We ran r²SCAN+rVV10 on AcCeBa₂Se₄ in No. 10 and found that its worst-axis resistivity scaling figure of merit ρ0 × λ is 28.4 ×10⁻¹⁶ Ω m².

When IrPb₂AgO₆ in No. 146 is calculated with r2SCAN, the worst-axis resistivity scaling figure of merit ρ0 × λ is 217 ×10⁻¹⁶ Ω m².